Task: estimate the one-shot HSE06 on r2SCAN+rVV10 orbitals and geometries result for a free-standing (110) film of 4 cation layers cut from non-polar orthorhombic (Pbcn) ZrO2 (indexed on a 5.0 × 5.6 × 5.2 Å cell, with 2 H2O taken up on each face per 39 Å² cell) (remark: not checked against measurements; the Pbcn crystal isn't quite a minimum; it may have no barrier to the lower form; only metastable).
Answer: energy relative to the bulk monoclinic (P21/c) phase and free H2O at 0 K 134.0 meV per cation

Q: What does r2SCAN+rVV10 give for a free-standing (001) slab of antipolar orthorhombic (Pbca) Hf0.5Zr0.5O2 with 6 cation layers (indexed on a 10.0 × 5.2 × 5.1 Å cell, Hf and Zr in alternate planes, with 5 H2O taken up on each face per 53 Å² cell) (remark: not checked against measurements)?
A: The energy relative to the bulk monoclinic (P21/c) phase and free H2O at 0 K is -81.5 meV per cation and the energy of the crystal that it was cut from relative to the bulk monoclinic (P21/c) phase is 22.0 meV per cation.

Task: estimate the PBEsol on r2SCAN+rVV10 geometries result for an unsupported 3-cation-layer HfO2 (-111) slab cleaved from the monoclinic P21/c phase (with 4 H2O taken up on each face per 44 Å² cell) (remark: not checked against measurements).
Answer: energy relative to the bulk monoclinic (P21/c) phase and free H2O at 0 K -234.7 meV per cation